* gaseous AsMe, name: methylarsenic: binary-encounter-Bethe (BEB) theory on G0W0 levels//ωB97X-D3(BJ) (remark: not checked against measurements) total electron impact ionisation cross-section at 70 eV 7.61 Å², total electron impact ionisation cross-section at 100 eV 7.06 Å², total electron impact ionisation cross-section at 200 eV 5.23 Å², total electron impact ionisation cross-section at 500 eV 2.91 Å², total electron impact ionisation cross-section at 1000 eV 1.73 Å²
* N2 adsorbed on a bare GaAs(110) slab, coverage 0.74 per nm², intact: r²SCAN+rVV10 distortion energy of the surface on adsorption 0.00 eV, adsorbate contribution to the deformation energy 0.00 eV, interaction energy between the deformed adsorbate and the deformed surface -0.18 eV, nonlocal dispersion contribution to the adsorption energy -0.10 eV, ZPE change on adsorption 0.02 eV, highest adsorbate harmonic frequency 2417 cm⁻¹